First-principles data

At the r2SCAN meta-GGA level, W substituting for Al at the Σ5 (310)[001] symmetric tilt grain boundary in CsCl-type NiAl (substituting for Al 1.9 Å from the boundary plane, one solute atom per 0.78 nm²) (remark: not checked against measurements) shows a segregation energy from a substitutional site in bulk NiAl (negative if bound) of -0.41 eV. According to r2SCAN meta-GGA, Cl substituting for Al at the coincidence interface of NiAl(110) with bcc Ta(110) (substituting on the most compressed Al site, one solute atom per 0.70 nm², matched at 2:3 surface cells, rotated by 0°, Ta strained by 0.1% and 0.1%) (remark: not checked against measurements; an idealized interface, with no sites tried inside the Ta) has a segregation energy from a substitutional site in bulk NiAl (negative if bound) of -0.10 eV. At the RPBE level, the S_Al substitutional defect at the coincidence interface between NiAl(110) and O-terminated SiO₂(0001) (α-quartz) (1 solute per 1.74 nm², 15:8 surface unit cell match, twist angle 30°, SiO₂ strain 2.9% and 0.8%) (remark: not checked against measurements; an idealized interface, with no sites tried inside the SiO2; the partner has distorted; a lower, rearranged form isn't counted; the solute relaxes over 1 Å off that site) shows a segregation energy from a substitutional site in bulk NiAl (negative if bound) (most stable site) of -2.41 eV. According to DFT (PBEsol), Cl substituting for Al at the coincidence interface of NiAl(110) with Si-terminated 3C-SiC(111) (one solute atom per 1.16 nm², matched at 10:14 surface cells, rotated by 10.9°, SiC strained by 1.4% and -0.6%) (remark: not checked against measurements; an idealized interface, with no sites tried inside the SiC) has a segregation energy from a substitutional site in bulk NiAl (negative if bound) (most stable site) of -2.41 eV. At the r2SCAN+rVV10 level, S substituting for Ni at the coincidence interface of NiAl(110) with two sheets of graphene (one solute atom in 1.04 nm², cells matched 9:20 at the surfaces, in-plane twist 30°, graphene strains 0.8% and -1.2%) (remark: not checked against measurements; an idealized interface, with no sites tried inside the graphene; the solute relaxes over 1 Å off that site) shows a segregation energy from a substitutional site in bulk NiAl (negative if bound) (most stable site) of -3.09 eV. According to RPBE, Si substituting for Al at the coincidence interface of NiAl(110) with Ru(0001) (one solute atom per 0.93 nm², matched at 8:15 surface cells, rotated by 30°, Ru strained by -0.2% and -2.2%) (remark: not checked against measurements; an idealized interface, with no sites tried inside the Ru) has a segregation energy from a substitutional site in bulk NiAl (negative if bound) (most stable site) of -0.23 eV. At the r2SCAN meta-GGA level, Si substituting for Al at the coincidence interface of NiAl(110) with Ta-terminated WC-type TaN(0001) (one solute atom per 1.51 nm², matched at 13:20 surface cells, rotated by 16.1°, TaN strained by 1.5% and -0.6%) (remark: not checked against measurements; an idealized interface, with no sites tried inside the TaN) shows a segregation energy from a substitutional site in bulk NiAl (negative if bound) (most stable site) of -0.79 eV.